AgTi2 (No. 63); r2SCAN meta-GGA; mean density of states in a window of roughly ±0.4 eV centred on E_F: 1.104 states/eV per atom; DOS spin polarization near E_F: 6.33 %; maximum local spin moment: 0.754 Bohr magnetons
ZrRu5VN7 (No. 160), at the lattice parameters of VTi5ZrN7; r2SCAN meta-GGA; mean density of states in a window of roughly ±0.4 eV centred on E_F: 0.527 states/eV per atom; DOS spin polarization near E_F: -0.91 %; maximum local spin moment: 1.059 Bohr magnetons
WMo2TiSe8 (P3m1), +3.6% uniaxial strain along [11-20]; optB86b-vdW; mean density of states in a window of roughly ±0.4 eV centred on E_F: 0.183 states/eV per atom
HfTaC2 (No. 12), at the lattice parameters of TaNbC2; LAK; mean density of states in a window of roughly ±0.4 eV centred on E_F: 0.235 states/eV per atom
Al3FeRu4 (No. 123), -2.25% strain applied along the [001] axis; MS-PBEl; mean density of states in a window of roughly ±0.4 eV centred on E_F: 0.577 states/eV per atom; maximum local spin moment: 2.331 Bohr magnetons
Ga3B3N4P2 (No. 156); r2SCAN meta-GGA; mean density of states in a window of roughly ±0.4 eV centred on E_F: 0.089 states/eV per atom
AlNi6Fe5 (No. 71); TM; mean density of states in a window of roughly ±0.4 eV centred on E_F: 0.677 states/eV per atom; DOS spin polarization near E_F: -37.25 %; maximum local spin moment: 2.695 Bohr magnetons
TiTa2Si3C6 (No. 156), biaxially strained by +2% in the (11-20) plane; optB88-vdW (remark: doubtful: the average over energy may be far from the value at the Fermi level itself, and can even change the other way); mean density of states in a window of roughly ±0.4 eV centred on E_F: 0.312 states/eV per atom
Zr5As4 (No. 193), at the lattice parameters of Zr5Sb4; rSCAN; mean density of states in a window of roughly ±0.4 eV centred on E_F: 0.603 states/eV per atom
Al3Ni2Cr (No. 123), biaxially strained by +1% in the (001) plane; r2SCAN meta-GGA (remark: not the ground state); mean density of states in a window of roughly ±0.4 eV centred on E_F: 0.457 states/eV per atom; maximum local spin moment: 2.696 Bohr magnetons; strain energy: 1.291 meV per atom; average in-plane stress (tensile positive): 1.289 GPa
In3Ag8 (No. 12), shear strain of +3.6% between the [100] and [010] directions; DFT (PBEsol); mean density of states in a window of roughly ±0.4 eV centred on E_F: 0.272 states/eV per atom; strain energy: 4.001 meV per atom; shearing stress: 1.877 GPa
Zr3Te2Se (No. 12); BEEF-vdW; mean density of states in a window of roughly ±0.4 eV centred on E_F: 0.631 states/eV per atom